Simulation summary

formula & case & functional & remark & result \\
\hline
m-ZrO2 (111) slab in vacuum (P21/c, 5 cation layers) & bare & r2SCAN on r2SCAN+rVV10 geometries & not checked against measurements & surface energy (mean of both faces) 1.34 J/m²; energy relative to the bulk monoclinic (P21/c) phase 413.4 meV per cation; magnitude of the difference between its faces' vacuum levels 0.00 eV \\
Al substituting for Hf paired with an O vacancy at the 180° domain wall on (010) in polar orthorhombic (Pca2₁) HfO2 & with the tetragonal pattern reversed and the polar layers in register, which is locally Pbca, charge +1, defect at (0, 0, 0) and (0.25, -0.25, 0.25) of the non-polar parent's cell, 3-fold O site, one defect per 53 Å² of wall & LDA on r2SCAN+rVV10 geometries & not checked against measurements; uncorrected for its images' field, which can attract the wall & binding energy to the wall (positive if they attract) -0.002 eV; size of its energy difference between the two domains 0.002 eV \\
the gas-phase dissociative electron attachment e⁻ + HfF2(NMe2)2 → HfF(NMe2)2 + F⁻ & - & r2SCAN-D4//ωB97X-D3(BJ) & not checked against measurements & thermochemical threshold energy at 0 K 3.62 eV \\
MoI4 adsorbate on Mo(321) & - & detailed balance with unit sticking on optB88-vdW//rev-vdW-DF2 & the same calculation in rev-vdW-DF2 missed its lab check on binding energies; some starts fell apart, so it may be short-lived & log10 of the desorption rate constant in s⁻¹ (200 °C) -52.0; log10 of the desorption rate constant in s⁻¹ (300 °C) -39.8; log10 of the desorption rate constant in s⁻¹ (400 °C) -31.2 \\
clean tungsten (110) surface & reaction ZrCp(NMe2)3 → Zr(C5H5)(NMe2)2* + NMe2* (ZrCp(NMe2)3 = (cyclopentadienyl)tris(dimethylamido)zirconium), 1.13 nm² cell & rev-vdW-DF2//r2SCAN+rVV10 & not checked against measurements & reaction energy (from the separated reactants to the adsorbed products, with the surface annealed) -3.86 eV \\
amorphous SiO2 with 4.1 OH/nm² & tricarbonyl(2,3-dimethylbutadiene)ruthenium adsorbed on a full inhibitor layer of acetic acid (bound by AcOH + OH* → C2H3O2* + H2O; 3.4 per nm²), 1.45 nm² cell & transition-state theory on HSE06-D3(BJ)//r2SCAN+rVV10 & not checked against measurements; one patch of a glass that a learned potential made; the slab has a lower form; with estimated vibrations & Arrhenius activation energy of molecular desorption (250 °C) 0.67 eV; log10 of the rate constant of molecular desorption in s⁻¹ (150 °C) 10.4; log10 of the rate constant of molecular desorption in s⁻¹ (250 °C) 12.0; log10 of the rate constant of molecular desorption in s⁻¹ (350 °C) 13.0 \\
dissociative electron attachment to gas-phase TiCl(NH3) yielding Cl⁻ and Ti(NH3) & - & CCSD(T)//ωB97X-D3(BJ) & not checked against measurements; a ground state's spin is unsure & thermochemical threshold energy at 0 K 1.15 eV \\
a-InGaZnO4 (cooling rate 270 K/ps) & O atom (bonded to 2 In, 1 Ga and 1 Zn; 3.30 Å from the defect) at interstitial H (charge -1; as H on metal; nearest metals In at 1.8 Å, Zn at 2.0 Å, Zn at 2.5 Å, Ga at 3.2 Å and Zn at 3.2 Å) & r2SCAN & such values missed their lab check; a learned potential made the glass; usually not the lowest form at this charge; includes a lasting rearrangement of the glass; the sign means little, as η is near 1 & quadrupole coupling C_Q of ¹⁷O -1.66 MHz; field-gradient asymmetry η 0.96 \\